{"formula": "monoclinic Nb6C5", "sg": "C2/m", "case": "-1.2% uniaxial strain along [100]", "xc": "PET-OMat-S (machine-learned potential)", "energy relative to the unstrained cell [meV/atom]": 1.874, "uniaxial stress, positive in tension [GPa]": -4.028}
{"formula": "CdZn2O3", "sg": "Cmc21", "xc": "DFT (PBE)", "volume [Å³/atom]": 13.8}
{"formula": "In3Al4P3As4", "sg": "R3m", "case": "+1.6% (0001) biaxial strain", "xc": "DFT (PBE)", "mean electron mass [m_e]": 0.08}
{"formula": "ScCuF4", "sg": "R-3m", "xc": "DFT (PBE)", "lattice constant a [Å]": 3.738, "lattice constant c [Å]": 18.27, "density [g/cm³]": 4.159, "mean distance to the nearest neighbour [Å]": 2.151}